DFT results

Calculations on hexagonal SnCa2 in P63/mmc, hexagonal with GGA-PBE yield an average DOS within approximately ±0.2 eV of the Fermi level of 0.128 states/eV per atom.
With GGA-PBEsol, we obtain for PbCuPF in P4/mmm (on the lattice of SnCuPF) an average DOS within approximately ±0.2 eV of the Fermi level of 0.163 states/eV per atom and an average Fermi velocity of 11.73 10⁵ m/s.
Calculations on L11 CuPt (uniaxial [0001] strain of -1%) with GGA-PBE yield an average DOS within approximately ±0.2 eV of the Fermi level of 0.447 states/eV per atom, an average Fermi velocity of 7.141 10⁵ m/s, a strain energy of 1.162 meV/atom and a stress along the uniaxial loading direction (positive for tension) of -2.688 GPa.
Calculations on tetragonal PdCeSrO4 in I4mm, tetragonal with GGA-PBE (remark: doubtful) yield an average DOS within approximately ±0.2 eV of the Fermi level of 0.654 states/eV per atom.
With GGA-PBE, we obtain for trigonal Ti2HfCN2 in P3m1, trigonal an average DOS within approximately ±0.2 eV of the Fermi level of 0.363 states/eV per atom.
With GGA-PBEsol, we obtain for a 2D slab of SnVS4 an average DOS within approximately ±0.2 eV of the Fermi level of 0.445 states/eV per atom.
Calculations on hexagonal InAuO2 in P63/mmc, hexagonal (+2.4% [11-20] uniaxial strain, lateral dimensions fixed) with LDA (remark: doubtful) yield an average DOS within approximately ±0.2 eV of the Fermi level of 0.070 states/eV per atom.
Calculations on C15 NaAu2 (uniaxial [110] strain of +1.5%) with GGA-PBE yield an average DOS within approximately ±0.2 eV of the Fermi level of 0.246 states/eV per atom, a strain energy of 1.093 meV/atom and a stress along the uniaxial loading direction (positive for tension) of 1.169 GPa.
With r²SCAN, we obtain for MnTe in P63/mmc (at 2 GPa) (remark: doubtful) an average DOS within approximately ±0.2 eV of the Fermi level of 0.088 states/eV per atom.
With GGA-PBEsol, we obtain for a 2D slab of MoTaSe4 an average DOS within approximately ±0.2 eV of the Fermi level of 0.578 states/eV per atom.
Calculations on hexagonal CuCo3 in P-6m2, hexagonal with GGA-PBEsol yield an average DOS within approximately ±0.2 eV of the Fermi level of 0.981 states/eV per atom, an average Fermi velocity of 2.791 10⁵ m/s, a spin polarization near the Fermi level of -65.59 %, a largest local spin magnetic moment μ_spin of 1.551 μ_B, a directionally averaged bare plasma frequency of 5.741 eV and a Drude ħω_p (ab-plane component) of 5.989 eV.
With r2SCAN+rVV10, we obtain for monoclinic GaFe2P in P21, monoclinic (+4.5% isotropic strain within the (001) plane) an average DOS within approximately ±0.2 eV of the Fermi level of 0.603 states/eV per atom, a spin polarization near the Fermi level of -31.69 % and a largest local spin magnetic moment μ_spin of 1.625 μ_B.
With r²SCAN, we obtain for tetragonal Pd2LaGe2 in I4/mmm, tetragonal (keeping the LaNi2Ge2 lattice) an average DOS within approximately ±0.2 eV of the Fermi level of 0.485 states/eV per atom.
Calculations on orthorhombic InLiOTe in Pmm2, orthorhombic with LDA yield an average DOS within approximately ±0.2 eV of the Fermi level of 0.271 states/eV per atom and an average Fermi velocity of 4.475 10⁵ m/s.
Calculations on orthorhombic NbTiSi4 in F222, orthorhombic (uniaxial [001] strain of -0.75%) with GGA-PBEsol yield an average DOS within approximately ±0.2 eV of the Fermi level of 0.249 states/eV per atom and a stress along the uniaxial loading direction (positive for tension) of -3.278 GPa.
Calculations on Li2AuGe in F-43m with PBE+D3(BJ) yield an average DOS within approximately ±0.2 eV of the Fermi level of 0.251 states/eV per atom and an average Fermi velocity of 9.947 10⁵ m/s.